a free-standing (100) film of 8 cation layers cut from anatase (I41/amd) TiO2, at -2% biaxial strain, bare | r2SCAN+rVV10 (remark: not checked against measurements; these methods wrongly put other TiO2 phases below rutile) | energy relative to the bulk rutile (P42/mnm) phase without strain 275.8 meV per cation | energy of the equally strained crystal that it was cut from relative to the bulk rutile (P42/mnm) phase without strain 24.2 meV per cation